Compound, Space group, System, Method, Remark, Result
ordered Mg0.5Zn0.5O, No. 26, "Mg-site Na, ordered alloy, under the most favorable growth conditions for the defect, Δμ_Na = -1.72 eV and Δμ_Mg = -4.85 eV relative to the elemental phases", r²SCAN with HSE06 band edges + a polaron self-interaction correction, the host itself is unstable; the chemical potentials are unsure; not checked against measurements, formation energy at the VBM for charge state 0 1.59 eV
ordered Ga0.25Al0.75P, No. 215, "Ga-site Er, ordered alloy, under the most favorable growth conditions for the defect, Δμ_Er = -2.61 eV and Δμ_Ga = 0 eV relative to the elemental phases", r²SCAN with HSE06 band edges, the defect may not keep this charge in a larger cell; the guest's 4f shell is frozen; not checked against measurements, formation energy at the VBM for charge state +1 2.55 eV; formation energy at the VBM for charge state -1 4.89 eV
zinc-blende BP, F-43m, "Li on B's site, in the growth that favours it most, with chemical potentials relative to the elements of -0.99 eV for Li and -0.73 eV for B", r²SCAN with HSE06 band edges, not checked against measurements, formation energy at the VBM for charge state +1 3.87 eV; formation energy at the VBM for charge state 0 4.29 eV; formation energy at the VBM for charge state -1 5.07 eV; formation energy at the VBM for charge state -2 6.45 eV; defect formation energy with EF halfway between the VBM and CBM 4.09 eV